| Crystal | Case | Functional | Remark | Result |
|---|---|---|---|---|
| Ir–ring bond cleavage in adsorbed Ir(cyclo[C(CH₂CH₂)CHCHCHCH]) on Ir(100), giving Ir* and cyclo[C(CH₂CH₂)CHCHCHCH]* | - | harmonic transition-state theory on r2SCAN+rVV10//rev-vdW-DF2 | the same calculation in rev-vdW-DF2 missed its lab check on barriers; the surface itself rearranges; the barrier may be far too high, as the path may not begin at the reactant's lowest pose; only an estimate, as no saddle converged | log10(k_rev/s⁻¹) at 300 °C, per site at unit coverages 6.4 |
| the reaction Ru(C6H6)(chd)* → Ru(cyclo[CCHCHCHCHCH])(chd)* + H* on Ru(0001) precovered with 7.5 CO per nm² | 1.59 nm² cell, chd: 1,3-cyclohexadiene | harmonic transition-state theory on r2SCAN+rVV10//rev-vdW-DF2 | the same calculation in rev-vdW-DF2 missed its lab check on clean surfaces' barriers; an adsorbate's ring lies on the surface, and has nearly left its metal | log10(k_rev/s⁻¹) at 300 °C, per site at unit coverages -9.5 |
| reaction NiCp(NO)* → Ni(cyclo[CCHCHCHCH])(NO)* + H* on Ni/Si-terminated NiSi(010) (axes b < a < c) | - | harmonic transition-state theory on rev-vdW-DF2 | this method missed its lab check on barriers; an adsorbate's ring lies on the surface, and has nearly left its metal | log10(k_rev/s⁻¹) at 300 °C, per site at unit coverages 0.3 |
| the reaction O3* → O2* + O* on Rh(111) precovered with 9.9 O per nm² | 1.01 nm² cell | harmonic transition-state theory on RPBE//rev-vdW-DF2 | the layer rearranges into a higher form than its reference, and a lower one may exist; the saddle has no imaginary mode on a rigid slab; the search may have missed a lower arrangement of the layer | log10(k_rev/s⁻¹) at 300 °C, per site at unit coverages 1.5 |
| step in which adsorbed Ti(CH₃)Cl₃ and adsorbed SiI₃ react to give adsorbed Ti(CH₃)Cl₂ and adsorbed SiClI₃ on Si/Ti-terminated Ti₅Si₃(0001) | - | harmonic transition-state theory on RPBE//rev-vdW-DF2 | the program warned about an electronic state; an adsorbed state has a lower form, perhaps behind a barrier; a pose with a barely broken bond is lower; only an estimate, as no saddle converged | log10(k_rev/s⁻¹) at 300 °C, per site at unit coverages 5.9 |
| the reaction AlH(CH3)2* → Al(CH3)2* + H* on Al/Ni-terminated NiAl(110) precovered with 2.4 acac per nm² | 1.64 nm² cell, acac: acetylacetonate | harmonic transition-state theory on RPBE//rev-vdW-DF2 | the layer rearranges into a lower form than its reference | log10(k_rev/s⁻¹) at 300 °C, per site at unit coverages 8.6 |
| decomposition of SiH₃CH₃* to SiH₂CH₃* + H* over silicon-terminated CoSi₂(111) with preadsorbed cobalt (5.4 atoms/nm²) | supercell area of 1.12 nm² | harmonic transition-state theory on optB88-vdW//rev-vdW-DF2 | the same calculation in rev-vdW-DF2 missed its lab check on clean surfaces' barriers; the saddle has no imaginary mode on a rigid slab | log10(k_rev/s⁻¹) at 300 °C, per site at unit coverages 10.0; reactive sticking coefficient at 300 °C (log10) 0.0 |
| the reaction Mo(C6H6)(CO)3* → Mo(cyclo[CCHCHCHCHCH])(CO)3* + H* on Mo(110) | - | harmonic transition-state theory on r2SCAN+rVV10//rev-vdW-DF2 | the same calculation in rev-vdW-DF2 missed its lab check on barriers; an adsorbate's ring lies on the surface, and has nearly left its metal; it probably has a faster way to split | log10(k_rev/s⁻¹) at 300 °C, per site at unit coverages 0.0 |
| the reaction Ta(NH3)Cp(CO)3* → Ta(NH3)Cp(CO)2* + CO* on N-terminated ε-TaN(10-11) | - | harmonic transition-state theory on optB88-vdW//rev-vdW-DF2 | the same calculation in rev-vdW-DF2 missed its lab check on barriers; a bond is so stretched that an adsorbate may be little more than its pieces; a pose with a barely broken bond is lower; the barrier may be too low, as DFT didn't follow the whole path | log10(k_rev/s⁻¹) at 300 °C, per site at unit coverages -2.2 |
| reaction cyclo[CCHCHCHCHCH]* → cyclo[CCCHCHCHCH]* + H* on Ru/Si-terminated CsCl-type RuSi(110) precovered with 12.3 Si per nm² | supercell area of 0.97 nm² | harmonic transition-state theory on r2SCAN+rVV10//rev-vdW-DF2 | the same calculation in rev-vdW-DF2 missed its lab check on clean surfaces' barriers; the barrier may be too high, as the path starts above the reactants' lowest state; the surface itself rearranges | log10(k_rev/s⁻¹) at 300 °C, per site at unit coverages 0.7 |
| Si₃H₈* → SiH₃SiH₂* + SiH₃* on tetragonal WSi₂(112) (Si-terminated) with 4.8 CH₃/nm² preadsorbed | supercell area of 1.24 nm² | harmonic transition-state theory on RPBE//rev-vdW-DF2 | the layer rearranges into a higher form than its reference, and a lower one may exist; the barrier may be too high, as the path starts above the reactants' lowest state; DFT didn't follow the whole path | log10(k_rev/s⁻¹) at 300 °C, per site at unit coverages 6.9 |
| reaction Cu(dmap)2* → Cu(dmap)* + dmap* on Al/Cu-terminated θ-CuAl2(101) | dmap: 1-dimethylamino-2-propoxide | harmonic transition-state theory on optB88-vdW//rev-vdW-DF2 | the same calculation in rev-vdW-DF2 missed its lab check on barriers; it probably has a faster way to split | log10(k_rev/s⁻¹) at 300 °C, per site at unit coverages -0.3; reactive sticking coefficient at 300 °C (log10) 0.0 |
| reaction Zr(CH3)2Cp2* → Zr(cyclo[CCHCHCHCH])(CH3)2(Cp)* + H* on Al-terminated D023-ZrAl3(110) | - | harmonic transition-state theory on RPBE//rev-vdW-DF2 | - | log10(k_rev/s⁻¹) at 300 °C, per site at unit coverages 1.5; reactive sticking coefficient at 300 °C (log10) -16.6 |
| dissociation of adsorbed SiH₃Cl into adsorbed SiH₂Cl and adsorbed H on Ni-terminated δ-Ni₂Si(100), axes ordered b < a < c, at a CO precoverage of 5.7 nm⁻² | supercell area of 1.05 nm² | harmonic transition-state theory on rev-vdW-DF2 | this method missed its lab check on clean surfaces' barriers; the layer rearranges into a higher form than its reference, and a lower one may exist | log10(k_rev/s⁻¹) at 300 °C, per site at unit coverages 12.8; decadic logarithm of the reactive sticking coefficient at 300 °C in the absence of blocking by the layer 0.0 |
| the reaction C2H4* → 2 CH2* on Si-terminated PtSi(011) (axes b < a < c) precovered with 15.8 Si per nm² | 1.58 nm² cell | harmonic transition-state theory on r2SCAN+rVV10//rev-vdW-DF2 | the same calculation in rev-vdW-DF2 missed its lab check on clean surfaces' barriers; the barrier may be too high, as the path starts above the reactants' lowest state; the surface itself rearranges; the search may have missed a lower arrangement of the layer | log10(k_rev/s⁻¹) at 300 °C, per site at unit coverages -8.9; reactive sticking coefficient at 300 °C (log10) -8.5 |
| the reaction SiCl(CH3)3* → SiCl(CH3)2* + CH3* on W(110) | - | harmonic transition-state theory on RPBE//rev-vdW-DF2 | the path may rise further; a lower path, on which other bonds change too, may exist; only an estimate, as no saddle converged; further bonds break past the saddle | log10(k_rev/s⁻¹) at 300 °C, per site at unit coverages -3.1; reactive sticking coefficient at 300 °C (log10) -15.7 |
| decomposition of adsorbed Mo(NH)(CO)₃ to adsorbed Mo(CO)₃ and NH over the Mo/N-terminated (001) surface of β-Mo₂N | - | harmonic transition-state theory on RPBE//rev-vdW-DF2 | a ligand is bound by another atom than usual | log10(k_rev/s⁻¹) at 300 °C, per site at unit coverages 12.0 |